Within PBEsol, hexagonal Ru₂Co (P6̄2m) (on the lattice of Ru2Pt) is found to have a net magnetization of 0.35 μB/atom.
cubic BaCrO₃ (Pm3̄m) (on the lattice of BaMoO3) was studied in PBEsol, where its DOS near E_F (about ±0.2 eV) equals 0.765 states/eV per atom, its spin polarization around the Fermi energy equals 99.93 %, its isotropic shear modulus μ (Hill approximation) equals 54.92 GPa, its isotropic Young's modulus in the Voigt–Reuss–Hill (VRH) scheme equals 141.9 GPa, its elastic modulus C11 equals 138.5 GPa and its elastic modulus C12 equals 101.2 GPa.
orthorhombic HfTiNbN₃ (Imm2) (+4.5% shear strain between [010] and [100]) was studied in PBEsol, where its theoretical band-gap energy equals 0.00 eV.
SiO2 (P1) (+0.5% biaxial strain in the (001) plane) was studied in PBEsol, where its electron effective mass equals 0.58 m₀. In experiments on SiO2 (amorphous), the electron mass is 0.5 m_e (film, tunnelling effective mass, thermally grown thin oxide, Fowler-Nordheim tunnelling).
Within HSEsol, a sheet of InSbSeTe2 (remark: doubtful) is found to have an ionization potential (IP) of 5.80 eV.
monoclinic Tl₂CoSiO₄ (Pc) was studied in PBE+U, where its formation energy per atom equals -1.90 eV atom⁻¹.
Ta2SiGe (Pmmm) (at 6 GPa) was studied in PBE, where its length of lattice vector a equals 3.546 angstrom, its b equals 3.812 angstrom, its unit-cell parameter c equals 4.706 angstrom, its ρ equals 12.08 g/cm^3, its mean nearest-neighbor separation equals 2.603 angstrom and its minimum first-shell coordination distance d_min of Ge equals 2.603 angstrom.
Within SevenNet-l3i5+D3(BJ) (machine-learned potential), tetragonal CaLaScO₄ (I4mm) is found to have a formation energy per atom of -2.84 eV atom⁻¹.
Within r2SCAN, TaNbN2 (P3m1) (at 10 GPa) is found to have a volume change of -3.794 %.
Within HSE03, trigonal ScCu₂GaO₄ (P3̄m1) (on the lattice of ScCu2InO4) is found to have a theoretical direct band gap of 2.847 eV.
trigonal Sn₂PtS₄Se₂ (P3m1) (at 2 GPa) was studied in PBE+D3(BJ), where its volume change equals -5.056 %.
tetragonal MnCoPt₃Ni₃ (P4̄m2) (-2.25% biaxial strain in the (001) plane) was studied in LDA, where its DOS near E_F (about ±0.2 eV) equals 1.414 states/eV per atom, its spin polarization around the Fermi energy equals 44.18 %, its largest atomic spin magnetic moment equals 2.724 Bohr magnetons, its E(ε) − E(0) equals 13.69 meV per atom and its avg. in-plane stress (+ = tension) equals -8.569 GPa.